Calculated properties

When neutral rhodium on the palladium site (RhPd) in Pd₃Rh [Pm-3m, No. 221] (32-site supercell, μ_Rh at the Rh-rich limit) is calculated with PBEsol, the formation enthalpy is 0.17 eV.
We ran HSE06 on a neutral iridium vacancy (VIr) in IrTi₃ [Fm-3m, No. 225] (32-site supercell, μ_Ir at the Ir-rich limit) (remark: doubtful: it includes the strain energy of another functional's geometry) and found that its formation enthalpy is 5.14 eV.
We ran PBEsol on a neutral lanthanum vacancy (VLa) (next to 3 As, 1 Bi and 2 Sb) in La₄As₂SbBi [P2/m, No. 10] (32-atom supercell, elemental reference states) and found that its formation enthalpy is 5.04 eV.
We ran r²SCAN+D3(BJ)+SOC on the neutral iodine self-interstitial (Iᵢ) in Au₂BrI [Cmme, No. 67] (32-atom supercell, elemental reference states) (remark: doubtful: it includes the strain energy of another functional's geometry) and found that its formation enthalpy is 1.14 eV.
We ran LAK on a neutral fluorine vacancy (VF) in LuYF₆ [Fm-3m, No. 225] (32-atom supercell, elemental reference states) (remark: doubtful: it includes the strain energy of another functional's geometry) and found that its formation enthalpy is 7.14 eV.
When the neutral nitrogen self-interstitial (Nᵢ) in AlV₂N [R-3m, No. 166] (28-atom supercell, elemental reference states) is calculated with rMS-RPBEl (remark: doubtful: it includes the strain energy of another functional's geometry), the formation enthalpy is -0.70 eV.
We ran r2SCAN on a neutral sodium vacancy (VNa) in AlNaH₄ [I4₁/a, No. 88] (60-atom supercell, elemental reference states) and found that its formation enthalpy is 4.49 eV.
We ran SevenNet-0+D3(BJ) (machine-learned potential) on the neutral hydrogen interstitial (Hᵢ) in SnTiHf₂S₈ [P3m1, No. 156] (36-atom supercell, elemental reference states) and found that its formation enthalpy is 0.02 eV.
When a neutral gallium vacancy (VGa) in GaRhIrTi [I-4m2, No. 119] (32-atom supercell, elemental reference states) is calculated with PBEsol, the formation enthalpy is 3.02 eV.
We ran rev-vdW-DF2 on the neutral hydrogen interstitial (Hᵢ) in Nb₂PdS₆ [C2/m, No. 12] (27-atom supercell, elemental reference states) (remark: doubtful: it includes the strain energy of another functional's geometry) and found that its formation enthalpy is 0.05 eV.
We ran r²SCAN+D3(BJ) on a neutral hafnium vacancy (VHf) (7-fold site) in Hf₂Te₃ [R-3, No. 148] (30-site supercell, μ_Te at the Te-rich limit) (remark: doubtful: it includes the strain energy of another functional's geometry) and found that its formation enthalpy is -1.06 eV.
We ran HSE06+D3(BJ) on the neutral beryllium self-interstitial (Beᵢ) in Be₂H₄BNO₃F₂ [R3, No. 146] (52-atom supercell, elemental reference states) (remark: doubtful: it includes the strain energy of another functional's geometry) and found that its formation enthalpy is -0.50 eV.
We ran HSE06 on a neutral Pd vacancy (site 2 of 7) in Pd13In3 [Amm2] (32-atom cell, Pd-rich) (remark: doubtful: it includes the strain energy of another functional's geometry) and found that its formation enthalpy is 1.33 eV.
We ran OFR2 on a neutral N interstitial in Ca4MgSn3 [C2/c] (32-atom cell, from the pure elements) (remark: doubtful: it includes the strain energy of another functional's geometry) and found that its formation enthalpy is -0.25 eV.
We ran r²SCAN+D3(BJ) on neutral silver on the tin site (AgSn) (site 5 of 5) in Sn₅Cu₂AgAu₄ [P3m1, No. 156] (36-atom supercell, elemental reference states) (remark: doubtful) and found that its formation enthalpy is 0.54 eV.
When neutral indium on the gold site (InAu) in In₅AuSc [P4/mmm, No. 123] (28-atom supercell, elemental reference states) is calculated with r²SCAN+SOC (remark: doubtful: it includes the strain energy of another functional's geometry), the formation enthalpy is 1.57 eV.
We ran LDA on a neutral bromine vacancy (VBr) (site 2 of 2) in MnBr₂ [P6₃mc, No. 186] (24-site supercell, μ_Br at the Br-rich limit) (remark: doubtful: it includes the strain energy of another functional's geometry) and found that its formation enthalpy is 3.48 eV.
We ran MACE-MPA-0 (machine-learned potential) on neutral titanium on the tantalum site (TiTa) (next to 12 Co and 4 Ta) in Co₈Ta₃Ti [P-4m2, No. 115] (24-atom supercell, elemental reference states) and found that its formation enthalpy is -0.29 eV.
We ran MACE-MPA-0 (machine-learned potential) on a neutral zinc vacancy (VZn) (site 1 of 5) in Zn₅MgS₃Te₃ [P3m1, No. 156] (36-atom supercell, elemental reference states) and found that its formation enthalpy is 2.19 eV.
When a neutral C vacancy (next to 3 Mo and 1 Si) in MoSi2C3 [P63mc] (48-atom cell, from the pure elements) is calculated with HSE06 (remark: doubtful: it includes the strain energy of another functional's geometry), the formation enthalpy is 0.96 eV.
When a neutral tungsten vacancy (VW) (12-fold site) in a sheet of WSTe (36-atom supercell, elemental reference states) is calculated with r2SCAN, the formation enthalpy is 3.97 eV.
When a neutral gold vacancy (VAu) in AuLaBaTe₃ [Cmcm, No. 63] (36-atom supercell, elemental reference states) is calculated with r2SCAN, the formation enthalpy is 0.84 eV.
We ran r2SCAN on a neutral O interstitial in Zr3CoPtNiAl3 [P3] (27-atom cell, from the pure elements) and found that its formation enthalpy is -2.22 eV.
We ran r²SCAN+rVV10 on the neutral yttrium self-interstitial (Yᵢ) in CoRu₃Y₂Si₄ [P-4m2, No. 115] (30-atom supercell, elemental reference states) and found that its formation enthalpy is 5.79 eV.